Calculated properties

r2SCAN+U gives Ca2FeO3Cl (space group P4/nmm) an effective mass of conduction electrons within the a–b plane of 13 m_e. r2SCAN+rVV10 predicts that C4H12BrN (space group P4/nmm, #129) has an effective mass of conduction electrons within the a–b plane of 0.58 m_e and a m_e* along c of 3.0 m_e. r2SCAN+rVV10 gives CaLaSbTe (space group R3m, #160) an effective mass of conduction electrons within the a–b plane of 0.33 m_e and a m_e* along c of 0.31 m_e. r2SCAN+rVV10 gives Cs2ZnTiSe4 (space group Fddd) an electron effective mass along a of 1.2 m_e, a m_e* along c of 3.9 m_e and an electron mass parallel to the b-axis of 5.8 m_e.